First-principles data

compound; case; method; remark; result
HfO2(001) (monoclinic, aminated, 3.8 bridging NH2 + 3.8 bridging OH per nm²); "surface N atom (bonded to 2 H and Hf, and to Sn of the adsorbate; 0.5 Å above the adsorbate-free surface's top heavy atom) beside reacted Sn(NMe2)4 (turned into C8H25N4Sn (with H from the slab, on Hf and N)), adsorbed at a surface density of 0.95 × 10¹⁴ per cm²"; PBEsol ΔSCF on r²SCAN+rVV10 geometries; "its lab check passed, but had no case like this; the surface is metastable, as it has a lower form; other products may be lower"; core-level N 1s binding energy (from the vacuum level of the adsorbate-free surface, calibrated to one measured line) 402.48 eV
non-crystalline Si3N4 with 4.3 F and 4.3 NH terminations per nm²; "surface N atom (bonded to H and 2 Si, and to Ga of the adsorbate; 0.8 Å below the adsorbate-free surface's top heavy atom) beside intact adsorbed GaMe3, adsorbed at a surface density of 0.86 × 10¹⁴ per cm²"; r²SCAN ΔSCF on r²SCAN+rVV10 geometries; "its lab check passed, but had no case like this; one small patch, and a learned potential made the glass; the surface is metastable, as it has a lower form"; "core-level N 1s binding energy (from the vacuum level of the adsorbate-free surface, calibrated to one measured line) 403.22 eV; core-level N 1s binding-energy shift (relative to the substrate's own line) 0.41 eV; initial-state part of the N 1s shift (relative to the substrate's own line) 0.24 eV; final-state (screening) part of the N 1s shift (relative to the substrate's own line) 0.17 eV"